First-principles data

Within sX-LDA, HgZn2Te3 (Cm, #8) (atomic ordering with Imm2 symmetry) (remark: doubtful: it includes the strain energy of another functional's geometry) is found to have an energy relative to the Cc ordering of 0.793 meV atom⁻¹.
TiCoSi (P-62m, #189) (-1.5% (10-10) biaxial strain) was studied in DFT-r2SCAN, where its average DOS within approximately ±0.2 eV of the Fermi level equals 0.677 states/eV per atom, its energy relative to the unstrained structure equals 7.396 meV atom⁻¹ and its mean in-plane stress σ∥ (positive = tensile) equals -5.935 GPa.
Nb5WCo4 (P4/mmm, #123) was studied in vdW-DF, where its calculated band-gap energy equals 0.00 eV.
Li2SnBr6 (P-31m, #162) was studied in rev-vdW-DF2, where its single-crystal elastic constant C33 equals 22.12 GPa, its single-crystal elastic constant C44 equals 3.51 GPa and its ν (Hill average) equals 0.272.
Within PET-MAD-S 1.6+D3(BJ) (machine-learned potential), NaCl-type KBr (uniaxial strain ∥ [111]: +1.5%) is found to have an energy relative to the unstrained structure of 0.410 meV atom⁻¹ and a uniaxial stress (tension positive) of 0.246 GPa.
Within DFT-PBEsol, PdNi7Si8 (Cm, #8) is found to have a formation energy per atom of -0.58 eV/atom.
Within AM05, TaP (P-62m, #189) is found to have an average DOS within approximately ±0.2 eV of the Fermi level of 0.399 states/eV per atom.
CsBe4Sb3 (P4/mmm, #123) was studied in SevenNet-0 (machine-learned potential), where its lowest zone-centre optic mode frequency (negative when imaginary) equals -84.37 1/cm.
Within HSEsol, Hg2Sn2STe3 (Pmmm, #47) is found to have a calculated band-gap energy of 0.00 eV.
InAlPAs (P3m1, #156) was studied in DFT-HSE06, where its calculated lowest direct band-gap energy E_dir equals 1.622 eV and its hole conductivity effective mass (directional harmonic mean) equals 0.239 mₑ.
Within DFT-PBEsol, ScInAl2N4 (P3m1, #156) (uniaxial strain ∥ [0001]: -3%) is found to have a lowest zone-centre optic mode frequency (negative when imaginary) of 87.77 1/cm, a mean clamped-ion dielectric constant of 5.905 and a n∞ (orientational average) of 2.430.
Within DFT-HSE06, NbMn2Te6 (C2/m, #12) is found to have an average DOS within approximately ±0.2 eV of the Fermi level of 0.440 states/eV per atom, a near-EF spin polarization of 34.62 % and a maximum spin magnetic moment on a single atom of 3.945 μB.